{"formula": "TaSi7C8", "sg": "R3m", "case": "+2.4% uniaxial strain along [0001]", "xc": "PET-MAD-S 1.6 (machine-learned potential)", "E_strain [meV per atom]": 8.680, "longitudinal stress in uniaxial tension (+) or compression (−) [GPa]": 10.72}
{"formula": "ZrPtS4", "sg": "P2/m", "xc": "PET-OMAD-S (machine-learned potential)", "remark": "doubtful: it includes the strain energy of another functional's geometry", "ΔE_f [eV per atom]": -0.91}
{"formula": "AuAg3", "sg": "Pmmn", "case": "-1.2% uniaxial strain along [010]", "xc": "GGA-PBEsol", "remark": "doubtful", "E_strain [meV per atom]": 1.009}
{"formula": "β-Zn2V2O7", "sg": "C2/m", "case": "at 6 GPa", "xc": "GGA-PBE", "longest V–X distance (X = first-shell neighbor) [Å]": 1.757, "relative change in volume ΔV/V_0 [%]": -8.400}